Compound  Case  Method  Remark  Bond length d(Sb-N) [angstrom]  Shortest Sb–O bond length to the surface [angstrom]  Largest Sb(adsorbate)–O(surface) bond distance [angstrom]  Perpendicular height above the outermost heavy atom of the adsorbate-free substrate [angstrom]
amorphous SiO2 with 4.1 OH per nm²  Sb atom (in C2H6NSb; bonded to N, and to 2 O of the surface) of the adsorbed product of the step O-H* + O-Sb(NMe2)2* → (O)2Sb(NMe2)* + HNMe2 (earlier: Sb(NMe2)3 binds at O-H and loses NMe2 as HNMe2), coverage 0.69 per nm²  r2SCAN+rVV10  one small patch, and a learned potential made the glass; the surface is metastable, as it has a lower form; the product may have lower forms  1.98  1.97  2.03  0.3